AgCu$_{2}$Hf$_{3}$S$_{8}$ in R$\bar{3}$m, rhombohedral by r²SCAN+SOC => ΔE$_{f}$ -1.23 eV per atom
InPt$_{4}$Sc$_{5}$ in P4/mmm, tetragonal by MS-B86bl => ΔE$_{f}$ -1.10 eV per atom
cubic perovskite HfPbO$_{3}$ by DFT (r2SCAN) (remark: doubtful: two programs disagree under PBEsol) => ΔE$_{f}$ -2.83 eV per atom
AlAgO$_{2}$ in R3m, rhombohedral by RPA@r²SCAN (remark: doubtful: it includes the strain energy of another functional's geometry) => ΔE$_{f}$ -1.76 eV per atom
TlSbF$_{6}$ in R$\bar{3}$m, rhombohedral, initially C2/m by DFT (PBEsol) => ΔE$_{f}$ -2.26 eV per atom
CsAsS$_{3}$ in Immm, orthorhombic by DFT (r2SCAN) => ΔE$_{f}$ -0.64 eV per atom
InCs$_{3}$F$_{4}$ in R3m, rhombohedral by DFT (PBEsol) => ΔE$_{f}$ -2.42 eV per atom
HfIrSn in P-62m by LAK (remark: doubtful: it includes the strain energy of another functional's geometry) => ΔE$_{f}$ -0.73 eV per atom
TlHF$_{2}$ in R$\bar{3}$m, rhombohedral by hybrid DFT (HSE06) => ΔE$_{f}$ -1.79 eV per atom
PtNb2S6 in C2/m by r²SCAN+D3(BJ) => ΔE$_{f}$ -0.94 eV per atom
ZnRhMg$_{5}$ in P4/mmm, tetragonal by AM05 => ΔE$_{f}$ -0.08 eV per atom
AgCo3Al4 in P4/mmm by BLYP (remark: doubtful: it includes the strain energy of another functional's geometry) => ΔE$_{f}$ -0.41 eV per atom
SiSb$_{4}$Se$_{7}$ in P$\bar{3}$m1, trigonal by r²SCAN+rVV10 => ΔE$_{f}$ -0.21 eV per atom
AuLiH$_{2}$S$_{2}$ in Pm, monoclinic by DFT (r2SCAN) => ΔE$_{f}$ -0.39 eV per atom
HgCu$_{2}$SiSeTe$_{3}$ in Cm, monoclinic by N12 => ΔE$_{f}$ -0.13 eV per atom
Ge3Ga2Te6 in R-3m by rev-vdW-DF2 => ΔE$_{f}$ -0.13 eV per atom
InB$_{7}$P$_{6}$As$_{2}$ in P3m1, trigonal by DFT (r2SCAN) => ΔE$_{f}$ -0.31 eV per atom
RbCs5As2 in P3m1 by BEEF-vdW => ΔE$_{f}$ -0.27 eV per atom
Sc6Se5 in C2/m by GAM => ΔE$_{f}$ -0.89 eV per atom
NiAlPt in P3m1, trigonal by AM05 (remark: doubtful: it includes the strain energy of another functional's geometry) => ΔE$_{f}$ -0.38 eV per atom
C$_{7}$H$_{4}$Cl$_{2}$O in P2$_{1}$, monoclinic by rVV10 => ΔE$_{f}$ -0.24 eV per atom
K2NaZnF6 in I4/m by DFT (PBEsol) => ΔE$_{f}$ -2.40 eV per atom
In$_{2}$CuPdNi$_{2}$ in P$\bar{6}$m2, hexagonal by DFT (LDA) => ΔE$_{f}$ -0.09 eV per atom
CrRe$_{4}$Si$_{3}$ in I4/mcm, tetragonal by DFT (PBEsol) => ΔE$_{f}$ -0.22 eV per atom
AgLuSi in P$\bar{6}$2m, hexagonal by rev-vdW-DF2 => ΔE$_{f}$ -0.54 eV per atom
PtCd$_{2}$Sr in Cmcm, orthorhombic by r²SCAN+SOC (remark: doubtful: it includes the strain energy of another functional's geometry) => ΔE$_{f}$ -0.58 eV per atom
Ti$_{2}$TaSe$_{6}$ in C2/m, monoclinic by rVV10 => ΔE$_{f}$ -0.96 eV per atom
Ga$_{5}$Sb$_{2}$AsS$_{3}$ in Pmm2, orthorhombic by DFT (PBEsol) => ΔE$_{f}$ -0.35 eV per atom
In$_{2}$Ni$_{4}$Ir$_{2}$C in P4/mmm, tetragonal by SCAN+rVV10 (remark: doubtful: it includes the strain energy of another functional's geometry) => ΔE$_{f}$ -0.06 eV per atom
AlSc$_{2}$CSn in P4/mmm, tetragonal by RPA@r²SCAN => ΔE$_{f}$ -0.60 eV per atom
Co$_{6}$RhPt$_{3}$ in P3m1, trigonal by hybrid DFT (HSE06) => ΔE$_{f}$ -0.23 eV per atom
Sb$_{3}$AsTe$_{3}$ in R$\bar{3}$m, rhombohedral by PET-OMat-S (machine-learned potential) (remark: doubtful: it includes the strain energy of another functional's geometry) => ΔE$_{f}$ -0.06 eV per atom